DFT-HSE06 predicts that a neutral Ga vacancy in TiIrRhGa in I-4m2 (32-atom cell, from the pure elements) (remark: doubtful: it includes the strain energy of another functional's geometry) has an E_form of 3.41 eV.

DFT-HSE06 predicts that a neutral Ti-on-Rh antisite (site 1 of 2) in Ti2FeRh2CuAl2 in P-4m2 (32-atom cell, from the pure elements) (remark: doubtful: it includes the strain energy of another functional's geometry) has an E_form of 2.71 eV.

DFT (LDA) gives a neutral vacancy on the Ca sublattice in potassium calcium trichloride in Cmcm (vs. pure elements, 30 atoms/cell) (remark: doubtful: it includes the strain energy of another functional's geometry) an E_form of 9.54 eV.

PET-OMat-S (machine-learned potential) predicts that a neutral Ba-on-La antisite (site 1 of 2) in BaLa5S8 in I-4 (28-atom cell, from the pure elements) has an E_form of 0.04 eV.

DFT-r2SCAN predicts that a neutral interstitial H atom in ordered CdS₀.₃₇₅Se₀.₃₇₅Te₀.₂₅ in Pm (vs. pure elements, 32 atoms/cell) (remark: doubtful: the cell, or its vacuum, may be too small for this result) has an E_form of 1.79 eV.

HSE06+D3(BJ) predicts that a neutral I-on-Pb antisite in La2PbI2 in R-3m (35-atom cell, from the pure elements) (remark: doubtful: it includes the strain energy of another functional's geometry) has an E_form of -1.17 eV.

r2SCAN+SOC predicts that a neutral vacancy on the N sublattice (site 5 of 6) in HfTa₃N₆ in P2₁/m (vs. pure elements, 40 atoms/cell) (remark: doubtful: it includes the strain energy of another functional's geometry) has an E_form of 2.92 eV.

mBEEF gives a neutral Ti vacancy (site 2 of 2) in Ti2Se3 in P21/m (30-atom cell, Se-rich) (remark: doubtful: it includes the strain energy of another functional's geometry) an E_form of -0.87 eV.

DFT-r2SCAN gives a neutral vacancy on the Zr sublattice (site 1 of 2) in Zr₃WN₆ in Cmc2₁ (vs. pure elements, 40 atoms/cell) (remark: doubtful) an E_form of 12.98 eV.

DFT-r2SCAN predicts that a neutral vacancy on the La sublattice in LaRhPd₂Al₄ in R3̄m (vs. pure elements, 32 atoms/cell) has an E_form of 3.58 eV.

vdW-DF3-opt2 gives a neutral La vacancy (site 3 of 3) in La5Y3Sb8 in R-3m (32-atom cell, from the pure elements) (remark: doubtful: it includes the strain energy of another functional's geometry) an E_form of 5.51 eV.

DFT-PBEsol gives a neutral Mg vacancy in MgPd2Ga in P4/mmm (32-atom cell, from the pure elements) an E_form of 1.86 eV.

vdW-DF-C09 gives a neutral interstitial C atom in HfVAl₂ in P4/mmm (vs. pure elements, 32 atoms/cell) (remark: doubtful: it includes the strain energy of another functional's geometry) an E_form of -0.27 eV.

DFT-HSE06 predicts that a neutral Ge vacancy (next to 2 Si and 2 Sn) in Sn5Ge4Si3 in Pm (24-atom cell, from the pure elements) (remark: doubtful: it includes the strain energy of another functional's geometry) has an E_form of 1.76 eV.

DFT-r2SCAN gives a neutral In vacancy in PtPd2In in P4/mmm (32-atom cell, from the pure elements) an E_form of 3.38 eV.

DFT-PBEsol predicts that a neutral vacancy on the Ag sublattice (next to 4 Ag and 8 Pt) in Pt₅Ag₃ in Cmmm (Pt-rich limit, 32-atom supercell) has an E_form of 1.24 eV.

vdW-DF3-opt2 gives a neutral vacancy on the In sublattice (site 3 of 3) in Sc₃In₅ in Cmmm (In-rich limit, 32-atom supercell) (remark: doubtful: it includes the strain energy of another functional's geometry) an E_form of 1.59 eV.

mBEEF gives a neutral vacancy on the Ru sublattice in K₂NbRuO₆ in Fm3̄m (vs. pure elements, 40 atoms/cell) (remark: doubtful: it includes the strain energy of another functional's geometry) an E_form of 8.99 eV.

DFT-PBEsol predicts that a neutral Rh-on-Sn antisite defect in YRh₃Sn₂ in P6mm (vs. pure elements, 36 atoms/cell) has an E_form of 2.25 eV.

DFT-PBEsol predicts that a neutral vacancy on the Zn sublattice in CaCu₂Zn₂ in I4/mmm (vs. pure elements, 25 atoms/cell) has an E_form of 0.93 eV.

DFT-PBEsol predicts that a neutral vacancy on the Sn sublattice in Ag₂CoSn₃Se₈ in R3̄m (vs. pure elements, 28 atoms/cell) has an E_form of 2.91 eV.

DFT-HSE06 gives a neutral vacancy on the Pt sublattice (site 1 of 3) in Sr₂Pt₄Zn₃Ga in P4̄m2 (vs. pure elements, 30 atoms/cell) (remark: doubtful: it includes the strain energy of another functional's geometry) an E_form of 1.57 eV.

DFT (LDA) predicts that a neutral vacancy on the Sb sublattice in ordered Ga₀.₂₅Al₀.₇₅Sb in I4̄2m (vs. pure elements, 32 atoms/cell) (remark: doubtful: it includes the strain energy of another functional's geometry) has an E_form of 3.22 eV.

DFT (LDA) gives a neutral Pd interstitial in PdZrMoSe₆ in Cm (vs. pure elements, 27 atoms/cell) (remark: doubtful: it includes the strain energy of another functional's geometry) an E_form of -0.27 eV.

PET-OMat-S (machine-learned potential) predicts that a neutral vacancy on the Se sublattice (site 2 of 3) in Cd₅ZnSe₃Te₃ in P3m1 (vs. pure elements, 36 atoms/cell) has an E_form of 3.13 eV.

AM05 predicts that a neutral vacancy on the O sublattice (site 2 of 4) in ordered Ba₀.₅Ca₀.₅SnO₃ in Pmn2₁ (vs. pure elements, 40 atoms/cell) (remark: doubtful: it includes the strain energy of another functional's geometry) has an E_form of 3.95 eV.

TM gives a neutral S vacancy (next to 3 W) in NbW3S4Se4 in P-6m2 (36-atom cell, from the pure elements) (remark: doubtful: it includes the strain energy of another functional's geometry) an E_form of 3.80 eV.

DFT-PBEsol predicts that a neutral Co-on-Hf antisite in HfMnIr2Co2Al2 in P-4m2 (32-atom cell, from the pure elements) has an E_form of 2.57 eV.

DFT-r2SCAN predicts that a neutral vacancy on the Se sublattice in CaCu₂Bi₂O₄Se₂ in I4/mmm (vs. pure elements, 33 atoms/cell) (remark: doubtful: it includes the strain energy of another functional's geometry) has an E_form of 1.54 eV.

DFT-PBEsol gives a neutral interstitial O atom in ScPdIn₅ in P4/mmm (vs. pure elements, 28 atoms/cell) an E_form of -2.11 eV.

DFT-r2SCAN gives a neutral vacancy on the Ba sublattice (site 2 of 2) in KBa₂TlI₆ in R3 (vs. pure elements, 30 atoms/cell) an E_form of 6.95 eV.

r2SCAN-L predicts that a neutral W-on-Cr antisite defect in inverse trirutile Cr₂WO₆ in P4₂/mnm (vs. pure elements, 36 atoms/cell) (remark: not the ground state; doubtful: it includes the strain energy of another functional's geometry) has an E_form of 1.48 eV.